First-principles data

SevenNet-0 (machine-learned potential) run on RuCdP2 (No. 160) (remark: doubtful: it relaxed to a cell whose proportions differ from the given one's by over 8%) finished: E_f = -0.1 eV atom⁻¹
DFT-LDA run on Cs2SbNbO6 (No. 123) (remark: doubtful: so small a gap may close between the k-points) finished: computed energy gap = 0.0 eV